r2SCAN+U run on FeAl3O6 [Pna21, No. 33] finished: volume = 9.3 Å³/atom
r2SCAN run on NbI3 [P63/mcm, No. 193] finished: volume = 39.7 Å³/atom